Calculated properties

r2SCAN+rVV10 predicts that an isolated slab with 6 metal-atom layers built from bulk non-polar Pbcn HfO2 in the (010) orientation (hkl in the 4.9 × 5.7 × 5.2 Å cell setting, 2 H2O/25 Å² adsorbed on each face) (remark: not checked against measurements; it may have no barrier to the lower form; sensitive to the arrangement of H; only metastable) has a mean bond distance of OH bridging 2 cations on the side with the higher vacuum level of 2.13 Å, an average partial charge (Bader) on OH attached to 2 cations on the face where the vacuum level is higher of -0.70 e, a mean bond length of H2O with 1 nearest-neighbour cation at the face of higher vacuum energy of 2.26 Å and an average Bader charge q(H2O) at sites with 1 nearest-neighbour cation on the face of higher vacuum level of 0.00 e.
HISS predicts that a silicon vacancy with 3 added hydrogen atoms near the interface of Si2N2O on silicon(001) (Si side of interface 1, d = 3.5 Å) (remark: one site in one model; includes a wider rearrangement of the stack; an unsure charge correction; a broken-symmetry spin state; the same calculation in HSE06 missed its lab check) has an E_t − E_v (+1/0), Si of 1.23 eV.
HSE06-D3(BJ)//r2SCAN+rVV10 with a ωB97M-V cluster correction predicts that the reaction O-H* + WF6 → O-WF5* + HF (first ligand exchange) on dried amorphous SiO2, with strained, exposed Si and 1.4 free OH per nm² (1.45 nm² supercell) (remark: not checked against measurements; may bind too strongly, as part of the slab is held; one patch of a glass that a learned potential made) has an energy change on reactant adsorption (adsorbed minus separated) of -0.55 eV.
DFT (r2SCAN) predicts that a vacancy of Al in theta-Al2O3 (C2/m) (on the Al site with 4 O neighbours at a mean 1.77 Å, net spin 1 μB at charge -2 and 0 μB at charge -3) (remark: an unsure charge correction) has a ΔQ (-2/-3) of 1.49 amu^½ Å and a maximum displacement of any atom between the q = -2 and q = -3 geometries of 0.15 Å.
DFT (PBEsol) gives the band of the Ru-C stretch of CH3 bonded to Ru (one mode per cell) at the reacting site after the step InMe3 → InMe2* + Me* on Ru(0001) covered by a quarter monolayer of hcp-hollow O in a (2×2) structure (cell area 1.0 nm²) (remark: not checked against measurements; another conformer than in r2SCAN+rVV10; the product may have lower forms) an infrared intensity per cell for polarization perpendicular to the surface of 2.9 km/mol.
r2SCAN-D4/SMD//B3LYP-D4 with no outer waters predicts that the aqueous conversion of [TeO2(C2H4NO2)(OH)3]²⁻ (octahedral, singlet, ligand bound by 1 amine N) to [TeO3(C2H4NO2)(OH)]²⁻ (trigonal bipyramidal, singlet, ligand bound by 1 amine N) (balanced by liquid water; ligand, in any protonation state: glycinate) (remark: not checked against measurements) has a standard Gibbs energy change at 25 °C of 7.8 kJ/mol.
DFT (PBEsol) gives SrO:Be (rock salt, 2 Be_Sr in 16 f.u.) (constant-strain, single-domain values at 0 K for one stress-free quasirandom P-1 structure, pseudocubic axes ordered a ≤ b ≤ c) (remark: the same calculation in r2SCAN+rVV10 missed its lab check) a mean static relative permittivity of 15.7, an a-axis static dielectric constant of 15.5, a static ε_r along b of 15.2 and a static permittivity ε_c of 16.4.
rev-vdW-DF2 predicts that the reaction Ni(CH2CHCH2)(Cp)* → Ni(CH2CHCH)(Cp)* + H* on Al-terminated Ni2Al3(10-11) (remark: this method missed its lab check; the barrier may be too low, as DFT didn't follow the whole path) has a forward barrier E_a,fwd, referenced to the adsorbed reactant of 0.53 eV and an energy of the activated complex relative to the reactant in the gas phase of -0.62 eV.
r2SCAN+rVV10 gives the reaction Al-O + NH3 → Al-NH2 + H-O of one molecule with one Al-O bond in a-LaAlO3 (at one 1.78 Å bond picked for a low transition state, with the attacked Al bonded to 4 O, and the leaving O to 2 Al and 2 La at angles of 99°, 109° and 136° to the bond, at the transition state) (remark: a learned potential made the glass; other bonds change too) a magnitude of the imaginary frequency with all other glass atoms fixed of 575 cm⁻¹, an Al–O distance for the scissile bond (attacked to departing atom) of 3.10 Å, a distance between the attacked Al and the N of the molecule of 1.97 Å, a distance d(N–H) between the molecule's N and the H being transferred of 1.39 Å and a distance d(O–H) between the leaving and transferred atoms of 1.17 Å.
RPBE//rev-vdW-DF2 gives COH(ads) → OH(ads) + C(ads) on Al-terminated NiAl(100) (remark: the saddle has no imaginary mode on a rigid slab) a forward barrier E_a,fwd, referenced to the adsorbed reactant of 0.68 eV.
PBEsol with a finer k-mesh on r2SCAN+rVV10 geometries predicts that a shorted capacitor of polar (Pca21) Hf0.5Zr0.5O2 (111) between Ru(0001) electrodes (6 cation planes thick, ordered alloy, hcp Ru strained to fit the film, abrupt single-domain model, polarization counted from cubic fluorite, with Pt in place of the metal of the electrode's first plane at its top interface) (remark: not checked against measurements) has an energy asymmetry between the polar states, E(P_up) − E(P_down) of -0.43 J m⁻².
HISS gives C interstitial defect in the vicinity of the nitrided SiO2/4H-SiC{0001} polar-face interface (2.2 Å into the amorphous SiO2 from interface 2, the C face, (000-1), of 4H-SiC against nitrided SiO2, bonded to 1 O + 1 Si at charge +2, bonded to 1 O + 2 Si at charge -2) (remark: one site in one model; a metastable level in HSE06; includes a wider rearrangement of the stack; its rebonding leaves an atom further out short of a bond; the defect moves or rebonds away from this site; not converged with the cell's size; the same calculation in HSE06 missed its lab check) a thermodynamic transition level ε(0/-1) relative to the 4H-SiC valence band maximum of 3.65 eV and a thermodynamic transition level ε(-1/-2) relative to the 4H-SiC valence band maximum of 3.62 eV.